{"compound": "H interstitial near the a-SiO2/β-Ga2O3(-201) interface", "system": "5.9 Å from interface 2 in a-SiO2, bonded to 1 O for q = +1 and to 1 Si for q = -1", "method": "TASK", "remark": "one site in one model; includes a wider rearrangement of the stack; not converged with the cell's size; its depth differs with its charge; the same calculation in HSE06 missed its lab check", "ε(+1/-1) − E_VBM(β-Ga2O3) [eV]": 2.63}
{"compound": "N on O's site with added H near the interface of amorphous Al2O3 on β-Ga2O3(-201)", "system": "1.1 Å from interface 1 on the β-Ga2O3 side", "method": "HISS", "remark": "one site in one model; a metastable level in HSE06; the passivant doesn't stay bonded at the defect; its depth differs with its charge; the same calculation in HSE06 missed its lab check", "ε(+1/0) − E_VBM(β-Ga2O3) [eV]": 1.79}